Simulation summary

According to rev-vdW-DF2, brucite-type H2CoO2 (biaxial ε_∥ = -0.8%, (0001) plane) has a magnetization M of 0.60 μB/atom.

At the DFT-LDA level, MnFePt6 (P4/mmm, No. 123) (fixed MnFeNi6 cell) shows a magnetization M of 0.00 μB/atom.

At the GGA-PBEsol level, CrWVO6 (P-421m) (+2.4% biaxial strain in the (001) plane) shows a magnetization M of 0.53 μB/atom.

At the BLYP level, MgFeO3 (R-3, No. 148) (biaxial ε_∥ = +4.5%, (0001) plane) shows a magnetization M of 0.40 μB/atom.

According to DFT-LDA, Fe3Co2Ni (P2/m, No. 10) (biaxial ε_∥ = +2%, (100) plane) has a magnetization M of 2.06 μB/atom.

According to r²SCAN, Sr2AlMnO5F (Pmmm, No. 47) (remark: not the ground state) has a magnetization M of 0.31 μB/atom.

According to GGA-PBEsol, TiAu (Pm-3m) (on the lattice of TiFe) has a magnetization M of 0.00 μB/atom.

At the GGA-PBE level, CeIr3B2 (P6/mmm, No. 191) shows a magnetization M of 0.08 μB/atom.

According to DFT-LDA, ScV2N2I (P-6m2, No. 187) has a magnetization M of 0.00 μB/atom.

At the revPBE level, CdNi3O4 (Pm-3m) shows a magnetization M of 0.75 μB/atom.

At the GGA-PBEsol level, IrFe3 (Cmmm) (at 4 GPa) shows a magnetization M of 2.01 μB/atom.

According to GGA-PBEsol, MnAu (C2/m, No. 12) (biaxial ε_∥ = -1.5%, (100) plane) has a magnetization M of 0.00 μB/atom.